crystal, symmetry, case, theory, remark, result, measured
VTiC2, R-3m, -, DFT (PBE), -, density 5.338 g/cm³; mean distance to the nearest neighbour 2.115 Å; lattice constant a 3.001 Å; lattice constant c 29.39 Å; mean distance from the V site to its 6 nearest neighbours 2.097 Å, -
Cd2Rb4CS2, P4/mmm, -, DFT (PBE), -, density 3.771 g/cm³; mean distance to the nearest neighbour 3.000 Å; lattice constant a 5.142 Å; lattice constant c 10.71 Å; mean distance from the Rb site to its 5 nearest neighbours 3.278 Å, -
CuAgO, P4_322, -, r2SCAN meta-GGA, -, density 6.739 g/cm³; mean distance to the nearest neighbour 1.913 Å; lattice constant a 4.428 Å; lattice constant c 9.423 Å; mean distance from the Ag site to its 2 nearest neighbours 2.112 Å, -
FeCr2O4, Fd-3m, +2% uniaxial strain along [110], DFT (PBEsol), -, density 5.223 g/cm³; mean distance to the nearest neighbour 1.960 Å; shortest distance from O to its first shell of neighbours 1.949 Å; longest distance from O to its first shell of neighbours 1.992 Å; mean transverse strain -0.661 %, "unstrained FeCr2O4 (cubic, Fd-3m): density 5 g/cm³ (298 K)"
cubic pyrochlore Nb2Pb2O7, -, (001) plane strained biaxially by -1.6%, DFT (PBE), -, density 7.637 g/cm³; mean distance to the nearest neighbour 2.091 Å; shortest distance from Nb to its first shell of neighbours 1.992 Å; longest distance from Nb to its first shell of neighbours 2.014 Å; strain normal to the (001) plane 1.414 %, -
NbMoNi6, P-6m2, -, DFT (PBE), -, density 9.251 g/cm³; mean distance to the nearest neighbour 2.530 Å; lattice constant a 5.108 Å; lattice constant c 4.297 Å; mean distance from the Ni site to its 12 nearest neighbours 2.579 Å, -
AlSc2YN4, P2, -, DFT (PBE), -, density 4.560 g/cm³; mean distance to the nearest neighbour 2.107 Å; lattice constant a 5.497 Å; lattice constant b 6.588 Å; lattice constant c 5.507 Å; β of the conventional cell 107.0 °, -
SnHfS4, Pc, -, DFT (PBE), -, density 5.526 g/cm³; mean distance to the nearest neighbour 2.566 Å; lattice constant a 6.179 Å; lattice constant b 6.525 Å; lattice constant c 6.411 Å; β of the conventional cell 98.44 °, -
wurtzite BN, -, -, DFT (PBE), -, density 3.460 g/cm³; mean distance to the nearest neighbour 1.566 Å; lattice constant a 2.553 Å; lattice constant c 4.221 Å; mean distance from the B site to its 4 nearest neighbours 1.570 Å, "density 3.49 g/cm³ (wurtzite, calculated from X-ray data), a = 2.55, c = 4.213 Å (w-BN, 298 K, X-ray structural analysis)"
perovskite MgKF3, -, under uniaxial strain of +1.5% in the [110] direction, DFT (PBEsol), -, density 3.135 g/cm³; mean distance to the nearest neighbour 2.157 Å; shortest distance from K to its first shell of neighbours 2.807 Å; longest distance from K to its first shell of neighbours 2.860 Å; mean transverse strain -0.348 %, "unstrained MgKF3 (perovskite, Pm-3m): density 3.15 g/cm³ (single crystal, 293 K, bulk density)"
BiSn2Au7Ag2, P3m1, -, DFT (PBE), -, density 13.97 g/cm³; mean distance to the nearest neighbour 2.917 Å; lattice constant a 4.828 Å; lattice constant c 12.02 Å; mean distance from the Au site to its 14 nearest neighbours 3.176 Å, -
PdPt2IrSi4, Pm, -, DFT (PBE), -, density 11.06 g/cm³; mean distance to the nearest neighbour 2.431 Å; lattice constant a 5.542 Å; lattice constant b 3.585 Å; lattice constant c 6.056 Å; β of the conventional cell 90.44 °, -
B2 NiAl, Pm-3m, +1.2% uniaxial strain along [001], DFT (PBEsol), -, density 6.049 g/cm³; mean distance to the nearest neighbour 2.481 Å; shortest distance from Al to its first shell of neighbours 2.481 Å; longest distance from Al to its first shell of neighbours 2.481 Å; mean transverse strain -0.418 %, unstrained NiAl (Pm-3m): density 5.86 g/cm³
Ge4SSe2Te, Cm, -, DFT (PBEsol), -, density 5.641 g/cm³; mean distance to the nearest neighbour 2.625 Å; lattice constant a 13.49 Å; lattice constant b 3.951 Å; lattice constant c 6.800 Å; β of the conventional cell 99.09 °, -
Nb3WS8, Imm2, -, PBE+D3(BJ), -, density 5.405 g/cm³; mean distance to the nearest neighbour 2.440 Å; lattice constant a 3.265 Å; lattice constant b 23.91 Å; lattice constant c 5.659 Å; mean distance from the Nb site to its 6 nearest neighbours 2.458 Å, -
ScLa3Br3, Pm-3m, -, DFT (PBE), -, density 4.810 g/cm³; mean distance to the nearest neighbour 3.116 Å; lattice constant a 6.233 Å; mean distance from the Sc site to its 6 nearest neighbours 3.116 Å, -
HfCdO3, C2/m, -, r2SCAN meta-GGA, -, density 8.290 g/cm³; mean distance to the nearest neighbour 2.060 Å; lattice constant a 12.19 Å; lattice constant b 3.251 Å; lattice constant c 7.173 Å; β of the conventional cell 107.1 °, -
MoWS6, P4/mmm, -, DFT (PBE), -, density 3.819 g/cm³; mean distance to the nearest neighbour 2.337 Å; lattice constant a 6.623 Å; lattice constant c 4.680 Å; mean distance from the S site to its 2 nearest neighbours 2.341 Å, -
Sn2Fe3Mn3, P4mm, -, DFT (PBEsol), -, density 8.887 g/cm³; mean distance to the nearest neighbour 2.635 Å; lattice constant a 3.773 Å; lattice constant c 7.480 Å; mean distance from the Fe site to its 12 nearest neighbours 2.651 Å, -
TaNbTi2Si8, Pmm2, -, DFT (PBE), -, density 5.587 g/cm³; mean distance to the nearest neighbour 2.517 Å; lattice constant a 3.550 Å; lattice constant b 3.586 Å; lattice constant c 13.87 Å; mean distance from the Ta site to its 10 nearest neighbours 2.723 Å, -
Ti2PbSrO6, Fm-3m, (001) plane strained biaxially by +1%, DFT (PBEsol), -, density 6.661 g/cm³; mean distance to the nearest neighbour 2.121 Å; shortest distance from O to its first shell of neighbours 1.943 Å; longest distance from O to its first shell of neighbours 1.975 Å; strain normal to the (001) plane -0.671 %, -
CuFeSi2, Pmn2_1, -, DFT (PBEsol), -, density 5.935 g/cm³; mean distance to the nearest neighbour 2.293 Å; lattice constant a 3.098 Å; lattice constant b 5.373 Å; lattice constant c 5.901 Å; mean distance from the Fe site to its 10 nearest neighbours 2.512 Å, -
MnN, Fm-3m, -, DFT (PBEsol), not the ground state, density 6.934 g/cm³; mean distance to the nearest neighbour 2.021 Å; lattice constant a 4.042 Å; mean distance from the Mn site to its 6 nearest neighbours 2.021 Å, -
Al2Te3, Cc, -, DFT-LDA, -, density 4.814 g/cm³; mean distance to the nearest neighbour 2.579 Å; lattice constant a 12.42 Å; lattice constant b 7.151 Å; lattice constant c 7.871 Å; β of the conventional cell 120.5 °, Al2Te3 (hexagonal): density 4.5 g/cm³ (298 K)